Calculated properties

[DFT (PBE)] CdZnBe₂Se₃Te (space group Pmm2): conduction-band effective mass = 0.15 m_e
[DFT-LDA] Al₃Na₇O₈ (space group P1̄) (remark: doubtful: it includes the strain energy of another functional's geometry): heat of formation = -2.39 eV atom⁻¹
[DFT (PBE)] MoWN₂ (space group Pmm2), neutral W vacancy, 32-atom cell: density of electronic states g(E) within roughly 0.4 eV on either side of the Fermi level = 0.436 states/eV per atom
[r2SCAN+D3(BJ)-ATM] ZrHf₃O₈ (space group Pmm2), neutral O vacancy (site 3 of 6), 24-atom cell, from the pure elements (remark: doubtful: it includes the strain energy of another functional's geometry): E_f = 6.60 eV
[PET-OMat-S (machine-learned potential)] indium triphosphide (InP₃) (space group R3̄m), neutral P interstitial, 32-atom cell, In-rich: E_f = 2.35 eV
[DFT (PBE)] W₂Ti (space group P3̄m1): density of electronic states g(E) within roughly 0.4 eV on either side of the Fermi level = 0.912 states/eV per atom
[DFT (PBEsol)] Si₂CGe (space group P3m1), (112̄0) face, 6.9 Å film: electron affinity χ = 4.50 eV
[rVV10] Al₃InCu₂ (space group Fmm2): density of electronic states g(E) within roughly 0.2 eV on either side of the Fermi level = 0.352 states/eV per atom
[DFT (PBEsol)] AlBN₂ (space group Cm), (010) face, 4.0 Å film: ionization energy = 4.83 eV
[DFT (PBE)] InSb, (110) film, about 12 Å thick: electron affinity χ = 4.02 eV
[DFT (PBEsol)] NbTi₂HfN₄ (space group P3m1), Zr substituting for Ti (site 1 of 2), 1 in 8 (remark: doubtful: it includes the strain energy of another functional's geometry): substitution energy = 0.08 eV
[DFT (PBEsol)] wurtzite ZnO (space group P63mc), As substituting for O, 1 in 18: unit cell dimension a = 3.266 Å, c-axis lattice parameter = 5.332 Å, ⟨d⟩ from the doped site to its 4 NNs = 2.320 Å, relative variation of the volume per atom = 3.833 %
[DFT (PBEsol)] NbTaLi₂O₆ (space group R3): unit cell dimension a = 5.127 Å, c-axis lattice parameter = 13.77 Å
[HSE06@PBE] Zr₂HfSi₃N₈ (space group Pm): computed band gap E_g = 3.21 eV
[rev-vdW-DF2] ZrSnS2Se2 (space group Cm): density of electronic states g(E) within roughly 0.2 eV on either side of the Fermi level = 0.196 states/eV per atom
[WC] zinc-blende AlAs (space group F-43m), (110) surface, 18.1 Å film (remark: doubtful: it includes the strain energy of another functional's geometry): γ_surf = 0.85 J/m2
[PET-OMat-S (machine-learned potential)] Nb₂Ta₂AsP₃ (space group Cm): heat of formation = -0.86 eV atom⁻¹
[DFT-LDA] SnCuAg (space group I4/mmm), (001) face, 19.2 Å film (remark: doubtful: it includes the strain energy of another functional's geometry): γ_surf = 0.72 J/m2
[AM05] BAlSbAs (space group P1), neutral As-on-Sb antisite (next to 2 Al and 2 B), 48-atom cell, from the pure elements (remark: doubtful: it includes the strain energy of another functional's geometry): E_f = -0.60 eV
[DFT (PBE)] Cd2AsBr (space group P3m1): density of electronic states g(E) within roughly 0.4 eV on either side of the Fermi level = 0.122 states/eV per atom
[DFT (PBE)] MoW₂Ge₂Si₄ (space group Imm2), (010) face, 14.7 Å film: workfunction = 4.84 eV
[DFT (PBE)] CuAu₂Pt₃, slab cut parallel to the (100) plane, about 9 Å thick (on the ordered crystal's own axes), with Ag for the outermost Au (remark: doubtful): density of electronic states g(E) within roughly 0.2 eV on either side of the Fermi level = 0.635 states/eV per atom
[DFT (PBE)] YNbO4 (space group P21), (001) surface, 15.8 Å film: electron affinity χ = 0.90 eV
[DFT (r2SCAN)] InNi₂Ti₂ (space group P4₂/mnm): density of electronic states g(E) within roughly 0.4 eV on either side of the Fermi level = 0.667 states/eV per atom